## cubic ZnCd3Te4 (#215)
DFT-PBE results
formation energy per atom: -0.4 eV/atom